DFT results

MnP-type nickel monosilicide in #62, phosphorus-on-silicon substitution (P$_{Si}$)
functional: DFT (r2SCAN)
remark: not checked against measurements
lowest principal elastic dipole moment (positive sign: defect expands the lattice): -0.5 eV
middle principal value of the elastic dipole tensor P$_{ij}$ (positive = expands the crystal): 0.2 eV
largest principal value of the elastic dipole tensor (positive for lattice expansion): 0.3 eV

IGZO in #10, niobium-on-gallium substitution (Nb$_{Ga}$), cations ordered, energetically most favourable configuration at each charge
functional: DD-r2SCAN
remark: not checked against measurements
lowest principal value of the elastic dipole tensor for q = +2, E$_{F}$ = E$_{VBM}$ (positive = expansive): 6.4 eV
elastic dipole tensor, middle principal component, q = +2, E$_{F}$ at VBM, positive if the defect expands the lattice: 9.3 eV
largest principal elastic dipole component, q = +2, Fermi level referenced to and set at the VBM (positive sign for lattice dilation): 20.6 eV

4H-SiC in P63mc, Mg on Si's site, in its lowest form at each charge
functional: hybrid DFT (HSE06)
remark: not checked against measurements
lowest principal elastic dipole moment at charge 0 (positive sign: defect expands the lattice): 8.9 eV
P$_{2}$ (q = 0), elastic dipole tensor eigenvalue with P$_{1}$ ≤ P$_{2}$ ≤ P$_{3}$ (positive for expansion): 8.9 eV
elastic dipole tensor, max. principal value (q = 0, > 0 for expansion): 14.9 eV

diamond (carbon), substitutional zinc (Zn$_{C}$), lowest-energy structure taken separately for each charge
functional: DD-r2SCAN
lowest principal value of the elastic dipole tensor for q = -1, E$_{F}$ = E$_{VBM}$ (positive = expansive): 21.7 eV
elastic dipole tensor, middle principal component, q = -1, E$_{F}$ at VBM, positive if the defect expands the lattice: 34.0 eV
largest principal elastic dipole component, q = -1, Fermi level referenced to and set at the VBM (positive sign for lattice dilation): 34.0 eV

cubic Sc2O3 in Ia-3, interstitial H next to interstitial H, in its lowest form at each charge
functional: DD-r2SCAN
remark: not checked against measurements
lowest principal elastic dipole moment at charge 0 (positive sign: defect expands the lattice): 3.2 eV
P$_{2}$ (q = 0), elastic dipole tensor eigenvalue with P$_{1}$ ≤ P$_{2}$ ≤ P$_{3}$ (positive for expansion): 5.3 eV
elastic dipole tensor, max. principal value (q = 0, > 0 for expansion): 6.3 eV

gallium nitride, oxygen–vacancy complex (O$_{N}$–Va$_{N}$), lowest-energy structure taken separately for each charge
functional: DD-r2SCAN
remark: not checked against measurements
lowest principal elastic dipole moment at charge 0 (positive sign: defect expands the lattice): -9.4 eV
P$_{2}$ (q = 0), elastic dipole tensor eigenvalue with P$_{1}$ ≤ P$_{2}$ ≤ P$_{3}$ (positive for expansion): -7.2 eV
elastic dipole tensor, max. principal value (q = 0, > 0 for expansion): 10.3 eV

magnesium oxide, nitrogen–hydrogen complex (N$_{O}$–H$_{i}$), lowest-energy structure taken separately for each charge
functional: DD-r2SCAN
remark: the supercell may bias an open shell's anisotropy; not checked against measurements
lowest principal value of the elastic dipole tensor for q = +1, E$_{F}$ = E$_{VBM}$ (positive = expansive): 4.8 eV
elastic dipole tensor, middle principal component, q = +1, E$_{F}$ at VBM, positive if the defect expands the lattice: 5.9 eV
largest principal elastic dipole component, q = +1, Fermi level referenced to and set at the VBM (positive sign for lattice dilation): 11.2 eV

ordered Hf$_{0.5}$Zr$_{0.5}$O$_{2}$ in #7, sulfur-on-oxygen substitution (S$_{O}$), ordered alloy, lowest-energy configuration for each charge state
functional: hybrid DFT (HSE06)
remark: not checked against measurements
lowest principal elastic dipole moment at charge 0 (positive sign: defect expands the lattice): 1.6 eV
P$_{2}$ (q = 0), elastic dipole tensor eigenvalue with P$_{1}$ ≤ P$_{2}$ ≤ P$_{3}$ (positive for expansion): 14.0 eV
elastic dipole tensor, max. principal value (q = 0, > 0 for expansion): 22.1 eV

monoclinic HfO2 in P21/c, C on O's site next to N on O's site, in its lowest form at each charge
functional: hybrid DFT (HSE06)
remark: not checked against measurements
lowest principal value of the elastic dipole tensor for q = +1, E$_{F}$ = E$_{VBM}$ (positive = expansive): -5.1 eV
elastic dipole tensor, middle principal component, q = +1, E$_{F}$ at VBM, positive if the defect expands the lattice: 2.1 eV
largest principal elastic dipole component, q = +1, Fermi level referenced to and set at the VBM (positive sign for lattice dilation): 4.4 eV

rutile germanium dioxide in #136, manganese in an interstitial position (Mn$_{i}$), at the global minimum of its migration energy profile
functional: hybrid DFT (HSE06)
remark: the supercell may bias an open shell's anisotropy; not checked against measurements
lowest principal value of the elastic dipole tensor for q = +3, E$_{F}$ = E$_{VBM}$ (positive = expansive): 13.7 eV
elastic dipole tensor, middle principal component, q = +3, E$_{F}$ at VBM, positive if the defect expands the lattice: 29.0 eV
largest principal elastic dipole component, q = +3, Fermi level referenced to and set at the VBM (positive sign for lattice dilation): 38.5 eV

alpha-titanium in #194, substitutional aluminum (Al$_{Ti}$)
functional: DFT (PBEsol)
remark: this method missed its lab check
lowest principal elastic dipole moment (positive sign: defect expands the lattice): -1.7 eV
middle principal value of the elastic dipole tensor P$_{ij}$ (positive = expands the crystal): -1.7 eV
largest principal value of the elastic dipole tensor (positive for lattice expansion): -0.8 eV

C54 titanium disilicide, tantalum–vacancy complex (Ta$_{Ti}$–Va$_{Ti}$), at the global minimum of its migration energy profile
functional: DFT (PBEsol)
remark: a rival form or path lies close; not checked against measurements
lowest principal elastic dipole moment (positive sign: defect expands the lattice): -4.0 eV
middle principal value of the elastic dipole tensor P$_{ij}$ (positive = expands the crystal): -1.2 eV
largest principal value of the elastic dipole tensor (positive for lattice expansion): -1.1 eV

alpha-alumina in #167, copper in an interstitial position (Cu$_{i}$), lowest-energy structure taken separately for each charge
functional: DFT (r2SCAN)
remark: the supercell may bias an open shell's anisotropy; not checked against measurements
lowest principal value of the elastic dipole tensor for q = +3, E$_{F}$ = E$_{VBM}$ (positive = expansive): 9.0 eV
elastic dipole tensor, middle principal component, q = +3, E$_{F}$ at VBM, positive if the defect expands the lattice: 9.0 eV
largest principal elastic dipole component, q = +3, Fermi level referenced to and set at the VBM (positive sign for lattice dilation): 49.2 eV

bixbyite indium oxide, helium in an interstitial position (He$_{i}$), at the global minimum of its migration energy profile
functional: hybrid DFT (HSE06)
remark: not checked against measurements
lowest principal elastic dipole moment at charge 0 (positive sign: defect expands the lattice): 1.2 eV
P$_{2}$ (q = 0), elastic dipole tensor eigenvalue with P$_{1}$ ≤ P$_{2}$ ≤ P$_{3}$ (positive for expansion): 3.3 eV
elastic dipole tensor, max. principal value (q = 0, > 0 for expansion): 3.3 eV

α-quartz SiO2 in P3221, interstitial Ir, in its lowest form at each charge
functional: hybrid DFT (HSE06)
remark: the supercell may bias an open shell's anisotropy; not checked against measurements
lowest principal value of the elastic dipole tensor for q = +1, E$_{F}$ = E$_{VBM}$ (positive = expansive): 3.1 eV
elastic dipole tensor, middle principal component, q = +1, E$_{F}$ at VBM, positive if the defect expands the lattice: 3.6 eV
largest principal elastic dipole component, q = +1, Fermi level referenced to and set at the VBM (positive sign for lattice dilation): 5.9 eV

monoclinic zirconia in #14, copper in an interstitial position (Cu$_{i}$), at the global minimum of its migration energy profile
functional: DFT (PBEsol)
remark: a rival form or path lies close; the supercell may bias an open shell's anisotropy; not checked against measurements
lowest principal value of the elastic dipole tensor for q = +2, E$_{F}$ = E$_{VBM}$ (positive = expansive): 0.9 eV
elastic dipole tensor, middle principal component, q = +2, E$_{F}$ at VBM, positive if the defect expands the lattice: 7.9 eV
largest principal elastic dipole component, q = +2, Fermi level referenced to and set at the VBM (positive sign for lattice dilation): 11.3 eV

β-silicon nitride, yttrium-on-silicon substitution (Y$_{Si}$), lowest-energy structure taken separately for each charge
functional: DD-r2SCAN
remark: the supercell may bias an open shell's anisotropy; not checked against measurements
lowest principal value of the elastic dipole tensor for q = +1, E$_{F}$ = E$_{VBM}$ (positive = expansive): 2.5 eV
elastic dipole tensor, middle principal component, q = +1, E$_{F}$ at VBM, positive if the defect expands the lattice: 3.7 eV
largest principal elastic dipole component, q = +1, Fermi level referenced to and set at the VBM (positive sign for lattice dilation): 33.5 eV

anatase titanium dioxide in #141, fluorine in an interstitial position (F$_{i}$), at the global minimum of its migration energy profile
functional: hybrid DFT (HSE06)
remark: a rival form or path lies close; not checked against measurements
lowest principal value of the elastic dipole tensor for q = +1, E$_{F}$ = E$_{VBM}$ (positive = expansive): 5.2 eV
elastic dipole tensor, middle principal component, q = +1, E$_{F}$ at VBM, positive if the defect expands the lattice: 6.6 eV
largest principal elastic dipole component, q = +1, Fermi level referenced to and set at the VBM (positive sign for lattice dilation): 7.2 eV

hexagonal La2O3 in P-3m1, Al on La's site next to interstitial H, in its lowest form at each charge
functional: DD-r2SCAN
remark: not checked against measurements
lowest principal value of the elastic dipole tensor for q = +1, E$_{F}$ = E$_{VBM}$ (positive = expansive): -10.6 eV
elastic dipole tensor, middle principal component, q = +1, E$_{F}$ at VBM, positive if the defect expands the lattice: -8.1 eV
largest principal elastic dipole component, q = +1, Fermi level referenced to and set at the VBM (positive sign for lattice dilation): 3.5 eV

wurtzite AlN in P63mc, B on Al's site next to a vacancy of Al, in the lowest form on its migration path
functional: DFT (r2SCAN)
remark: a rival form or path lies close; not checked against measurements
lowest principal value of the elastic dipole tensor for q = -3, E$_{F}$ = E$_{VBM}$ (positive = expansive): -27.2 eV
elastic dipole tensor, middle principal component, q = -3, E$_{F}$ at VBM, positive if the defect expands the lattice: 6.5 eV
largest principal elastic dipole component, q = -3, Fermi level referenced to and set at the VBM (positive sign for lattice dilation): 13.0 eV

hafnon (hafnium silicate), lanthanum-on-hafnium substitution (La$_{Hf}$), lowest-energy structure taken separately for each charge
functional: hybrid DFT (HSE06)
remark: not checked against measurements
lowest principal value of the elastic dipole tensor for q = -1, E$_{F}$ = E$_{VBM}$ (positive = expansive): 25.8 eV
elastic dipole tensor, middle principal component, q = -1, E$_{F}$ at VBM, positive if the defect expands the lattice: 25.8 eV
largest principal elastic dipole component, q = -1, Fermi level referenced to and set at the VBM (positive sign for lattice dilation): 26.9 eV

C16 copper dialuminide, tungsten-on-copper substitution (W$_{Cu}$)
functional: DFT (PBEsol)
remark: not checked against measurements
lowest principal elastic dipole moment (positive sign: defect expands the lattice): 6.1 eV
middle principal value of the elastic dipole tensor P$_{ij}$ (positive = expands the crystal): 6.9 eV
largest principal value of the elastic dipole tensor (positive for lattice expansion): 6.9 eV

ZrSiO4 in I41/amd, La on Zr's site, in its lowest form at each charge
functional: HSEsol
remark: not checked against measurements
lowest principal value of the elastic dipole tensor for q = -1, E$_{F}$ = E$_{VBM}$ (positive = expansive): 25.0 eV
elastic dipole tensor, middle principal component, q = -1, E$_{F}$ at VBM, positive if the defect expands the lattice: 25.0 eV
largest principal elastic dipole component, q = -1, Fermi level referenced to and set at the VBM (positive sign for lattice dilation): 26.1 eV

c-boron nitride, vacancy–hydrogen complex (Va$_{B}$–H$_{i}$), lowest-energy structure taken separately for each charge
functional: hybrid DFT (HSE06)
remark: not checked against measurements
lowest principal value of the elastic dipole tensor for q = -2, E$_{F}$ = E$_{VBM}$ (positive = expansive): 3.3 eV
elastic dipole tensor, middle principal component, q = -2, E$_{F}$ at VBM, positive if the defect expands the lattice: 9.3 eV
largest principal elastic dipole component, q = -2, Fermi level referenced to and set at the VBM (positive sign for lattice dilation): 9.3 eV

silicon, arsenic–carbon complex (As$_{Si}$–C$_{Si}$), lowest-energy structure taken separately for each charge
functional: hybrid DFT (HSE06)
lowest principal value of the elastic dipole tensor for q = -1, E$_{F}$ = E$_{VBM}$ (positive = expansive): -17.0 eV
elastic dipole tensor, middle principal component, q = -1, E$_{F}$ at VBM, positive if the defect expands the lattice: -17.0 eV
largest principal elastic dipole component, q = -1, Fermi level referenced to and set at the VBM (positive sign for lattice dilation): 3.7 eV

monoclinic gallium oxide, iron-on-gallium substitution (Fe$_{Ga}$), lowest-energy structure taken separately for each charge
functional: hybrid DFT (HSE06)
remark: the spin is unsure; the supercell may bias an open shell's anisotropy; not checked against measurements
lowest principal value of the elastic dipole tensor for q = +1, E$_{F}$ = E$_{VBM}$ (positive = expansive): -3.6 eV
elastic dipole tensor, middle principal component, q = +1, E$_{F}$ at VBM, positive if the defect expands the lattice: -2.4 eV
largest principal elastic dipole component, q = +1, Fermi level referenced to and set at the VBM (positive sign for lattice dilation): 3.4 eV

alpha-molybdenum disilicide in #139, nitrogen-on-silicon substitution (N$_{Si}$)
functional: DFT (r2SCAN)
remark: not checked against measurements
lowest principal elastic dipole moment (positive sign: defect expands the lattice): -9.3 eV
middle principal value of the elastic dipole tensor P$_{ij}$ (positive = expands the crystal): -9.3 eV
largest principal value of the elastic dipole tensor (positive for lattice expansion): 14.0 eV

germanium, substitutional nitrogen (N$_{Ge}$), lowest-energy structure taken separately for each charge
functional: hybrid DFT (HSE06)
lowest principal value of the elastic dipole tensor for q = -1, E$_{F}$ = E$_{VBM}$ (positive = expansive): -15.5 eV
elastic dipole tensor, middle principal component, q = -1, E$_{F}$ at VBM, positive if the defect expands the lattice: -15.5 eV
largest principal elastic dipole component, q = -1, Fermi level referenced to and set at the VBM (positive sign for lattice dilation): 4.0 eV

rutile SnO2 in P42/mnm, vacancy of O next to a vacancy of O, in its lowest form at each charge
functional: hybrid DFT (HSE06)
remark: not checked against measurements
lowest principal value of the elastic dipole tensor for q = +2, E$_{F}$ = E$_{VBM}$ (positive = expansive): -6.5 eV
elastic dipole tensor, middle principal component, q = +2, E$_{F}$ at VBM, positive if the defect expands the lattice: -1.6 eV
largest principal elastic dipole component, q = +2, Fermi level referenced to and set at the VBM (positive sign for lattice dilation): 11.6 eV

zincblende Si$_{0.5}$Ge$_{0.5}$ in #216, boron–phosphorus complex (B$_{Ge}$–P$_{Ge}$), ordered alloy, lowest-energy configuration for each charge state
functional: DFT (r2SCAN)
remark: not checked against measurements
lowest principal elastic dipole moment at charge 0 (positive sign: defect expands the lattice): -14.6 eV
P$_{2}$ (q = 0), elastic dipole tensor eigenvalue with P$_{1}$ ≤ P$_{2}$ ≤ P$_{3}$ (positive for expansion): -14.4 eV
elastic dipole tensor, max. principal value (q = 0, > 0 for expansion): -14.0 eV

wurtzite BeO in P63mc, vacancy of O, in its lowest form at each charge
functional: hybrid DFT (HSE06)
remark: not checked against measurements
lowest principal elastic dipole moment at charge 0 (positive sign: defect expands the lattice): -3.0 eV
P$_{2}$ (q = 0), elastic dipole tensor eigenvalue with P$_{1}$ ≤ P$_{2}$ ≤ P$_{3}$ (positive for expansion): -2.6 eV
elastic dipole tensor, max. principal value (q = 0, > 0 for expansion): -2.6 eV

zinc oxide, tin in an interstitial position (Sn$_{i}$), at the global minimum of its migration energy profile
functional: hybrid DFT (HSE06)
remark: a rival form or path lies close; not checked against measurements
lowest principal value of the elastic dipole tensor for q = +2, E$_{F}$ = E$_{VBM}$ (positive = expansive): 23.2 eV
elastic dipole tensor, middle principal component, q = +2, E$_{F}$ at VBM, positive if the defect expands the lattice: 25.1 eV
largest principal elastic dipole component, q = +2, Fermi level referenced to and set at the VBM (positive sign for lattice dilation): 29.1 eV